First-principles data

Crystal & Symmetry & Case & Functional & Remark & Result \\
\hline
CH$_{2}$ adsorbate on a clean TiN(100) substrate & - & coverage 0.86 per nm², intact & r2SCAN+rVV10 & this method missed its lab check & electronic adsorption energy ΔE$_{ads}$, exothermic negative -2.99 eV \\
α-quartz silica & No. 154 & vacancy–hafnium defect pair (V$_\text{Si}$–Hf$_\text{Si}$), charge 0, atom: O with 2 O at 1.44 to 1.48 Å and 1 Hf at 2.44 Å, part of the defect & r2SCAN ΔSCF & such values missed their lab check; less sure, as charge may have moved towards the hole & O 1s core-level shift relative to the perfect crystal 3.84 eV; final-state term of the O 1s CLS (referenced to the defect-free bulk) -1.29 eV \\
gaseous MoBr4 & - & name: molybdenum tetrabromide & PBE0-D3(BJ)//ωB97X-D3(BJ) & not checked against measurements & ionisation energy (vertical) 8.50 eV; IP_ad 8.41 eV; VEA 2.14 eV; adiabatic electron affinity EA_ad 2.80 eV; first VDE of the corresponding monoanion 3.37 eV \\
amorphous In-Zn-O with In:Zn = 2:1 & - & O atom (bonded to 4 In; 3.00 Å from the defect) at interstitial H (charge -1; as H on metal; nearest metals Zn at 1.7 Å, In at 1.8 Å, Zn at 3.0 Å, In at 3.2 Å and In at 3.3 Å) & HSE06 on r2SCAN geometries & such values missed their lab check; a learned potential made the glass; usually not the lowest form at this charge & ¹⁷O quadrupolar coupling constant C_Q -2.87 MHz \\
beta-silicon nitride & No. 176 & vacancy–vacancy defect pair (V$_\text{Si}$–V$_\text{N}$), on the N site with 3 Si neighbours at a mean 1.73 Å, net spin 2 μB at charge +1 and 1 μB at charge 0 & DD-r2SCAN & - & mass-weighted atomic displacement between the relaxed +1 and 0 charge states 1.42 amu^½ Å; maximum displacement of any atom between the q = +1 and q = 0 geometries 0.24 Å \\
di-sec-butylamine adsorbed on bare Cu(111) & - & coverage 0.67 per nm², intact & r2SCAN+rVV10 & - & shortest N(adsorbate)-Cu(surface) bond length 2.18 Å; largest change in d(C–N) from the free to the adsorbed molecule 0.036 Å; largest Δd(C-C) on adsorption -0.014 Å; largest change in d(C–H) from the free to the adsorbed molecule 0.011 Å \\
one Ni atom on free-standing monolayer 1T-PtSe2 with one Pt vacancy & - & - & RPBE on r2SCAN+rVV10 geometries & not checked against measurements; a much deeper state that heals the lattice may be missing; a lower state that displaces an atom of the sheet isn't counted & ΔE‡ for passage through the sheet from the most stable site 1.28 eV \\
4H-silicon carbide & - & silver substitutional on silicon (Ag$_\text{Si}$), on the hexagonal site of Si, net spin 3 μB at charge 0 and 2 μB at charge -1 & DD-r2SCAN & the spin is unsure & mass-weighted atomic displacement between the relaxed 0 and -1 charge states 0.76 amu^½ Å; maximum displacement of any atom between the q = 0 and q = -1 geometries 0.04 Å \\
amorphous HfO2 with 6.7 OH per nm² & - & reaction O-[C3H9Si]* + HfCp(NMe2)3 → O-Hf(C5H5)(NMe2)2* + [C3H9Si]NMe2 (HfCp(NMe2)3 = (cyclopentadienyl)tris(dimethylamido)hafnium) at a full inhibitor layer of (dimethylamino)trimethylsilane (bound by SiMe3(NMe2) + H* → SiC3H9* + C2H7N; 2.5 per nm²), 1.19 nm² cell, gas at 10 Pa & transition-state theory on rev-vdW-DF2//r2SCAN+rVV10 & not checked against measurements; a higher saddle may lie on the way; from a constrained structure, not a true saddle; one patch of a glass that a learned potential made; other bonds change too; the separated products may be too high; the true top may be higher; with estimated vibrations & log10 of the net rate per site in s⁻¹ at 150 °C, ignoring competing reactions -31.5; log10 of the net rate per site in s⁻¹ at 250 °C, ignoring competing reactions -26.9; log10 of the net rate per site in s⁻¹ at 350 °C, ignoring competing reactions -23.7 \\
isolated neutral In–Ir atom pair & - & lowest electronic state found, positive if the Ir end is positive & scalar-relativistic r2SCAN & - & dipole at 0.4 Å internuclear separation 1.14 D; dipole at 0.45 Å internuclear separation 0.81 D; dipole at 0.5 Å internuclear separation 1.89 D; dipole at 0.6 Å internuclear separation 0.53 D; dipole at 0.7 Å internuclear separation -0.29 D; dipole at 0.8 Å internuclear separation -0.01 D \\
V_O + N near the interface of a-Al$_{2}$O$_{3}$ on a-InGaZn$_{4}$O$_{7}$ & - & 0.2 Å into the amorphous InGaZn4O7 from interface 2 & HSE & one site in one model & total spin magnetic moment (q = +2) 1 μ_B; length of the shortest bond formed by the N atom, with O, charge state +2 1.36 Å; IAO atomic charge of N for the defect in charge state +2 -0.45 e; largest Hirshfeld atomic magnetic moment, on N, in charge state +2 0.70 μ_B \\
reactant complex of the gas-phase ligand exchange SiHCl3 + Al(N(CH3)2)3 → SiHCl2N(CH3)2 + Al(N(CH3)2)2Cl & - & singlet & ωB97M-V//ωB97X-D3(BJ) & not checked against measurements & ΔH_298 with respect to the isolated reactants -33.8 kJ/mol \\
IrO(chd) adsorbed on Ir(211) & - & chd: 1,3-cyclohexadiene & rev-vdW-DF2 & this method missed its lab check & formation energy referenced to solid Ir and gas-phase CH$_{4}$, H$_{2}$O and H$_{2}$ 4.53 eV \\
amorphous Al$_{2}$O$_{3}$ with 7.2 OH/nm² & - & reaction Hf(OtBu)4 → Hf(OtBu)3* + OtBu* (Hf(OtBu)4 = tetrakis(tert-butoxo)hafnium), 2.22 nm² cell & rev-vdW-DF2//r2SCAN+rVV10 & r2SCAN+rVV10 missed its lab check on barriers; includes a surface proton's move; one patch of a glass that a learned potential made; the saddle may be that of another motion; the slab has a lower form & reaction barrier from the adsorbed state 0.92 eV \\
AlIr & No. 221 & Ir lattice sites left vacant at random, 2.8 per 100 lattice sites, or 6% of the Ir sites & GGA-PBEsol & - & RMS atomic displacement from lattice sites 0.06 Å; largest principal strain against the perfect crystal at equal volume (in any cell, uncertain by up to 2 points) 0.2 % \\
low-density non-crystalline InGaZnO$_{4}$ (mass density 5.24 g/cm³) & - & O atom (bonded to 1 In and 2 Zn; 3.70 Å from the defect) at an O vacancy (charge 0; the missing O was bonded to 1 In and 3 Zn; nearest metals Zn at 1.8 Å, In at 1.9 Å, Zn at 2.3 Å and Zn at 2.7 Å) & HSE06 on r2SCAN geometries & such values missed their lab check; a learned potential made the glass; the sign means little, as η is near 1 & ¹⁷O quadrupolar coupling constant C_Q 4.55 MHz \\